Task: estimate the HSE (32% exact exchange) result for the S point defect in the Al18Ga28In2N48 host.
Answer: ΔE vs. unstrained binaries 29 meV per cation

Task: estimate the HSE (32% exact exchange) result for the Se point defect in the Al31Ga17N48 host.
Answer: ΔE vs. unstrained binaries 10 meV per cation

Task: estimate the HSE (32% exact exchange) result for the S dopant in Al48N48 under an applied strain of +1.3%.
Answer: ΔE vs. unstrained binaries 0 meV per cation

Task: estimate the HSE (32% exact exchange) result for the S dopant in Al36Ga12N48 under an applied strain of +1%.
Answer: ΔE vs. unstrained binaries 6 meV per cation